Computed values

InGeSe3 (P-31m, no. 162) by r2SCAN+rVV10 → largest principal value of the lattice thermal conductivity tensor at 300 K from r²SCAN with van der Waals interactions 4.6 W/m·K
LaNiI (P-3m1, no. 164), temperature: 300 by r2SCAN+rVV10 → largest principal value of the lattice thermal conductivity tensor at 300 K from r²SCAN with van der Waals interactions 3.1 W/m·K, κ_L (avg., isotopically pure, 300 K, r2SCAN-BTE) 2.31 W/m·K, proportion of heat-carrying phonon scattering due to four-phonon interactions in an r2SCAN BTE calculation at 300 K 7.0 %, mean free path above which phonons carry half of the heat at 300 K (Boltzmann transport, r²SCAN) 17.0 nm, κ_ph,a (300 K, r2SCAN BTE) 3.14 W/m·K, κ_lat,b (300 K, BTE, r2SCAN) 3.14 W/m·K
BiSe2 (C2/m, no. 12) by r2SCAN+rVV10 → largest principal value of the lattice thermal conductivity tensor at 300 K from r²SCAN with van der Waals interactions 2.0 W/m·K
orpiment (As2S3) (P21/c) by r2SCAN+rVV10 → largest principal value of the lattice thermal conductivity tensor at 300 K from r²SCAN with van der Waals interactions 6.3 W/m·K
Sn2O3 (P21/c, no. 14), temperature: 300 by r2SCAN+rVV10 → largest principal value of the lattice thermal conductivity tensor at 300 K from r²SCAN with van der Waals interactions 13.7 W/m·K, κ_L (avg., isotopically pure, 300 K, r2SCAN-BTE) 9.24 W/m·K, proportion of heat-carrying phonon scattering due to four-phonon interactions in an r2SCAN BTE calculation at 300 K 3.0 %, mean free path above which phonons carry half of the heat at 300 K (Boltzmann transport, r²SCAN) 100.5 nm, κ_ph,a (300 K, r2SCAN BTE) 3.48 W/m·K, κ_lat,b (300 K, BTE, r2SCAN) 10.34 W/m·K
Mg2Al2Se5 (P-3m1) by r2SCAN+rVV10 → largest principal value of the lattice thermal conductivity tensor at 300 K from r²SCAN with van der Waals interactions 8.3 W/m·K
NaMgSb (P4/nmm, no. 129) by DFT (r2SCAN) → largest principal value of the lattice thermal conductivity tensor at 300 K from r²SCAN with van der Waals interactions 2.82 W/m·K
GaS (R-3m, no. 166) by r2SCAN+D4 → largest principal value of the lattice thermal conductivity tensor at 300 K from r²SCAN with van der Waals interactions 34.0 W/m·K
1T-HfSe2 (P-3m1, no. 164) by r2SCAN+rVV10 → largest principal value of the lattice thermal conductivity tensor at 300 K from r²SCAN with van der Waals interactions 11.4 W/m·K
ZrSeS (P-3m1, no. 164), temperature: 300 by r2SCAN+rVV10 → largest principal value of the lattice thermal conductivity tensor at 300 K from r²SCAN with van der Waals interactions 12.7 W/m·K, κ_L (avg., isotopically pure, 300 K, r2SCAN-BTE) 9.12 W/m·K, proportion of heat-carrying phonon scattering due to four-phonon interactions in an r2SCAN BTE calculation at 300 K 6.3 %, mean free path above which phonons carry half of the heat at 300 K (Boltzmann transport, r²SCAN) 65.9 nm, κ_ph,a (300 K, r2SCAN BTE) 12.70 W/m·K, κ_lat,b (300 K, BTE, r2SCAN) 12.70 W/m·K
AlS (P63/mmc, no. 194) by r2SCAN+rVV10 → largest principal value of the lattice thermal conductivity tensor at 300 K from r²SCAN with van der Waals interactions 57.9 W/m·K
pyrophyllite dehydroxylate (Al2Si4O11) by r2SCAN+D4 → largest principal value of the lattice thermal conductivity tensor at 300 K from r²SCAN with van der Waals interactions 12.6 W/m·K
alpha-MoO3 by r2SCAN+D4 → largest principal value of the lattice thermal conductivity tensor at 300 K from r²SCAN with van der Waals interactions 11.3 W/m·K
stibioclaudetite (SbAsO3) (P21/c, no. 14) by r2SCAN+rVV10 → largest principal value of the lattice thermal conductivity tensor at 300 K from r²SCAN with van der Waals interactions 3.6 W/m·K
InSbTe3 (P21/m, no. 11), temperature: 300 by r2SCAN+rVV10 (remark: without scattering by electrons) → largest principal value of the lattice thermal conductivity tensor at 300 K from r²SCAN with van der Waals interactions 1.7 W/m·K, κ_L (avg., isotopically pure, 300 K, r2SCAN-BTE) 1.20 W/m·K, κ_ph,a (300 K, r2SCAN BTE) 1.44 W/m·K, κ_lat,b (300 K, BTE, r2SCAN) 1.65 W/m·K, lattice thermal conductivity along the c axis at 300 K (BTE, r2SCAN) 0.51 W/m·K
KLiTe (P4/nmm, no. 129) by DFT (r2SCAN) → largest principal value of the lattice thermal conductivity tensor at 300 K from r²SCAN with van der Waals interactions 2.82 W/m·K
matlockite-type BiOI by r2SCAN+rVV10 → largest principal value of the lattice thermal conductivity tensor at 300 K from r²SCAN with van der Waals interactions 3.7 W/m·K
BiTeBr (P3m1, no. 156) by r2SCAN+D4 → largest principal value of the lattice thermal conductivity tensor at 300 K from r²SCAN with van der Waals interactions 3.1 W/m·K
LuBiTe3 (R3m) by r2SCAN+rVV10 → largest principal value of the lattice thermal conductivity tensor at 300 K from r²SCAN with van der Waals interactions 2.9 W/m·K
GeSiTe3 (R3, no. 146), temperature: 300 by r2SCAN+rVV10 → largest principal value of the lattice thermal conductivity tensor at 300 K from r²SCAN with van der Waals interactions 1.0 W/m·K, κ_L (avg., isotopically pure, 300 K, r2SCAN-BTE) 0.82 W/m·K, proportion of heat-carrying phonon scattering due to four-phonon interactions in an r2SCAN BTE calculation at 300 K 18.0 %, mean free path above which phonons carry half of the heat at 300 K (Boltzmann transport, r²SCAN) 15.2 nm, κ_ph,a (300 K, r2SCAN BTE) 0.99 W/m·K, κ_lat,b (300 K, BTE, r2SCAN) 0.99 W/m·K
ZnGeO3 ilmenite by DFT (r2SCAN) → largest principal value of the lattice thermal conductivity tensor at 300 K from r²SCAN with van der Waals interactions 10.72 W/m·K